First-principles data

Crystal, Symmetry, Functional, Remark, Formation enthalpy [eV/atom], lab value
Co1 Rh1 Ru2, "P2/m, #10", DFT-PBEsol, -, 0.14, -
MoMnFeAl, P4mm, RPA@PBEsol, doubtful: it includes the strain energy of another functional's geometry, -0.13, -
Hf2 N6 Ti1 Zr3, "P-62m, #189", TM, -, -1.81, -
Nb1 Ta1 V1, "Imma, #74", DFT (r2SCAN), -, 0.06, -
BeCdZn2Te4, Cm, PET-MAD-S 1.6 (machine-learned potential), -, -0.54, -
NiAs-type BaO, "P63/mmc, #194", MS-PBEl, -, -2.51, "BaO (NaCl type, Fm-3m): formation enthalpy -553.5 kJ/mol, or -2.868 eV/atom (298 K)"
Li1 Mg1 Rb1 S2, "I-4m2, #119", TM, -, -1.46, -
In2CuO4, P4/ncc, DFT (r2SCAN), not the ground state, -1.46, -
Br1 F2 Rb1, "P63/mmc, #194", DFT-PBEsol, -, -1.86, -
Ge1 Pt1 Ru3 Si3, "P4mm, #99", AM05, doubtful: it includes the strain energy of another functional's geometry, -0.51, -
Ag1 Ti1 Zr2, "P42/mmc, #131", DFT-PBEsol, -, -0.01, -
Al3 Co1 Nb3 Si2, "P-62m, #189", MACE-MPA-0 (machine-learned potential), -, -0.52, -
Ag1 Cu3 Ni1, "R3m, #160", DFT (r2SCAN), -, 0.14, -
Y6AlSn, P4/mmm, DFT-PBEsol, -, -0.34, -
Ge6 Hf2 Ti1, "C222, #21", DFT (r2SCAN), -, -0.40, -
Ga2AlN2P, P3m1, DFT (LDA), doubtful: it includes the strain energy of another functional's geometry, -0.58, -